Computed values

At the LDA level, the (010) surface of CaAuZn2 (space group Cmcm) (9.9 Å film) shows a work function of 3.0 eV.

At the PBEsol level, LaNiGe2(001) surface (space group Cmcm, no. 63) (4.2 Å thin film) shows a work function of 3.9 eV.

At the HISS level, MgScZnIn(110) surface (space group F-43m, no. 216) (12.0 Å thin film) shows a work function of 4.2 eV.

At the HSE06 level, Mg2La3Au3Sn(010) surface (space group Amm2, no. 38) (19.6 Å thin film) shows a work function of 3.0 eV.